Calculated properties

DFT-LDA gives a sheet of Li3AlGa2S6 (space group C2) (1 layer) an E_vac − E_CBM of 4.38 eV.
r2SCAN meta-GGA predicts that Sr substituting for Ba in Ba3P (space group P-31m) (1 in 18) has a lattice parameter a of 8.155 Å, a c of 8.076 Å, an avg. dopant–NN distance (2 neighbors) of 3.037 Å and a per-atom volume change ΔV/V0 of -1.276 %.
MEAM (force field) predicts that a (111)-oriented Mn surface (space group Fm-3m, no. 225) (14.0 Å thin film) has a γ_surf of 1.33 J/m².
PW91 predicts that BaLi₂Si (space group Pmmn, no. 59) (remark: doubtful: it includes the strain energy of another functional's geometry) has a formation energy from the elements of -0.35 eV/atom.
PET-OMAD-S (machine-learned potential) gives a (110)-oriented chalcopyrite AgInS₂ surface (space group I-42d, no. 122) (6.2 Å thin film) a γ_surf of 0.40 J/m².
r2SCAN meta-GGA gives a (10-10)-oriented anti-CdI2-type OTi₂ surface (7.7 Å thin film) a γ_surf of 2.95 J/m².
r2SCAN meta-GGA predicts that LaLu5ScAlO12 (space group Cm) has an effective mass of electrons of 0.47 m0.
DFT (PBEsol) gives a substitutional vanadium impurity at the Zr site in scheelite-type O₄SiZr (1 of 4 replaced) a M_tot per cell of 1 μB and a highest spin magnetic moment among all atomic sites of 0.868 μB.
DFT (PBEsol) predicts that a neutral Ir antisite on the Si site (IrSi) in GeIrPtSi (space group Pmc2₁, no. 26) (32 atoms per supercell) has a mean outward relaxation of the nearest neighbours around the defect of 0.047 Å and a maximum host-atom displacement Δr_max of 0.271 Å.
PET-OMat-S (machine-learned potential) gives MnSb₂Si (space group P3m1, no. 156) a cell volume per atom of 28.8 A^3/atom.
DFT-LDA predicts that the (111) surface of Fe (space group Fm-3m) (5.9 Å film) has a magnetization M of 0.00 Bohr magnetons per atom.
DFT (PBE) gives a substitutional Cl impurity at the O site (ClO) (site 2 of 2) in CaCo₄O₈ (space group R-3m, no. 166) (1 of 16 replaced) a highest spin magnetic moment among all atomic sites of 0.405 μB.
DFT (PBEsol) gives a (110)-oriented GaInN₄Sc₂ surface (space group P4/mmm, no. 123) (11.2 Å thin film) a mean nearest-neighbour distance of 2.150 Å, a vertical distance between the film's topmost and bottommost nuclei of 9.190 Å and a shortest interatomic distance d_min of 2.066 Å.
HSE03 predicts that Ge₃Se₃SnTe (space group Pm, no. 6) has a computed E_gap of 0.92 eV.
MACE-MPA-0 (machine-learned potential) predicts that a neutral Al vacancy defect (VAl) (4-fold site) in Al₃GaMg₂O₈ (space group C2/m, no. 12) (28-atom host supercell, chemical potentials taken from the elemental phases) has a defect formation enthalpy ΔHf of 12.01 eV.
PBE+D3(BJ) predicts that Bi₂S₂Sb₂Se₃Te (space group Cm, no. 8) has a mass density of 6.625 g/cm3, a mean nearest-neighbour distance of 2.823 Å, a lattice parameter a of 19.19 Å, a unit cell dimension b of 4.080 Å, a c of 7.035 Å and a lattice parameter β (conventional cell) of 97.04 deg.
DFT-LDA gives Al₅Mn₂ (space group P4/mbm, no. 127) a DOS near EF (about ±0.4 eV) of 0.494 states/eV per atom, an electron spin polarization in an energy window around EF of -21.84 % and a highest spin magnetic moment among all atomic sites of 2.261 μB.
DFT (PBE) gives In substituting for Cd in Mg2CdZn3O6 (space group P3m1) (1 in 4) a computed largest energy gap near the Fermi level of 0.977 eV and a computed energy separation between the highest filled and lowest empty states of 0.000 eV.
HSE06@PBE predicts that a (100)-oriented AlInN₂ surface (space group Pna2₁, no. 33) (11.5 Å thin film) has a computed direct band gap of 2.130 eV. In the lab, Al0.5In0.5N (alloy, wurtzite, P63mc) shows an optical gap of 2.56 eV (film, sputtered on sapphire, degenerate n-type 10^20-10^21 cm-3, Burstein-Moss shifted).
PBE+D3 predicts that AgAs₄Au₃O₁₂ (space group C2, no. 5) (remark: doubtful: it includes the strain energy of another functional's geometry) has a formation energy from the elements of -0.66 eV/atom.
PET-OMAD-S (machine-learned potential) gives BaCuGaP₂ (space group I-4m2, no. 119) a bulk modulus of 61 GPa.
revPBE predicts that the (0001) surface of Rh3Si2 (space group P-3m1) (15.1 Å film) (remark: doubtful: it includes the strain energy of another functional's geometry) has a γ_surf of 1.63 J/m².
DFT (PBEsol) gives a (11-20)-oriented rhombohedral AlBiO₃ surface (5.4 Å thin film) an ionization energy of 4.39 eV.
r2SCAN+D3(BJ) predicts that a neutral Te antisite on the Se site (TeSe) (site 1 of 4) in Mo₄S₃Se₄Te (space group Pm, no. 6) (24 atoms per supercell) has a mean outward relaxation of the nearest neighbours around the defect of 0.036 Å and a maximum host-atom displacement Δr_max of 0.053 Å.